DFT results

PBE run on W2Si3C5 (R3m), +2% strain along [0001], no Poisson relaxation finished: density of electronic states g(E) within roughly 0.2 eV on either side of the Fermi level = 0.273 states/eV per atom
optB86b-vdW run on PtAgSn2 (P-3m1) finished: density of electronic states g(E) within roughly 0.2 eV on either side of the Fermi level = 0.387 states/eV per atom, ⟨v_F⟩ = 8.719 10⁵ m/s
PBE run on KCuCrN2 (P-4m2) (remark: doubtful) finished: density of electronic states g(E) within roughly 0.2 eV on either side of the Fermi level = 0.332 states/eV per atom, spin polarization near the Fermi level = 88.93 %
rev-vdW-DF2 run on iridium ditelluride (P-3m1), biaxially strained by +0.75% in the (11-20) plane finished: density of electronic states g(E) within roughly 0.2 eV on either side of the Fermi level = 0.668 states/eV per atom, ⟨v_F⟩ = 4.909 10⁵ m/s, ΔE vs. the undeformed cell = 0.720 meV atom⁻¹, avg. in-plane stress (+ = tension) = 0.596 GPa
r2SCAN run on ZrTi3Si3Ge (Pm), -2.4% biaxial strain in the (001) plane finished: density of electronic states g(E) within roughly 0.2 eV on either side of the Fermi level = 0.290 states/eV per atom, ΔE vs. the undeformed cell = 16.63 meV atom⁻¹, avg. in-plane stress (+ = tension) = -7.024 GPa
LDA run on IrCoAl2 (P4/mmm) finished: density of electronic states g(E) within roughly 0.2 eV on either side of the Fermi level = 0.369 states/eV per atom, ⟨v_F⟩ = 3.388 10⁵ m/s, largest local magnetic moment (spin contribution) = 0.000 μ_B
PBEsol run on BaZrPt4 (F-43m) (remark: doubtful) finished: density of electronic states g(E) within roughly 0.2 eV on either side of the Fermi level = 0.422 states/eV per atom
PBE run on ilmenite TiFeO3 (R-3) finished: density of electronic states g(E) within roughly 0.2 eV on either side of the Fermi level = 0.449 states/eV per atom, spin polarization near the Fermi level = -100 %, largest local magnetic moment (spin contribution) = 3.576 μ_B; vs measured: ordered moment 4 μB (ilmenite, for Fe)
revPBE run on TiTaRe2 (Pmmm) finished: density of electronic states g(E) within roughly 0.2 eV on either side of the Fermi level = 0.488 states/eV per atom, ⟨v_F⟩ = 6.147 10⁵ m/s
PBEsol run on Ga3Al (I4/mmm), at 8 GPa finished: density of electronic states g(E) within roughly 0.2 eV on either side of the Fermi level = 0.396 states/eV per atom, ⟨v_F⟩ = 14.65 10⁵ m/s
r2SCAN run on AgIn (P4/mmm), biaxially strained by +3% in the (110) plane finished: density of electronic states g(E) within roughly 0.2 eV on either side of the Fermi level = 0.332 states/eV per atom, ⟨v_F⟩ = 12.42 10⁵ m/s, ΔE vs. the undeformed cell = 9.500 meV atom⁻¹, avg. in-plane stress (+ = tension) = 2.149 GPa
PBE run on SrCuO2 (P4/mmm), in the unit cell of CaCuO2 finished: density of electronic states g(E) within roughly 0.2 eV on either side of the Fermi level = 0.181 states/eV per atom, ⟨v_F⟩ = 6.622 10⁵ m/s, G_VRH = 92.68 GPa, VRH-averaged elastic modulus E = 235.7 GPa, elastic tensor component C11 = 353.8 GPa, elastic tensor component C12 = 150.2 GPa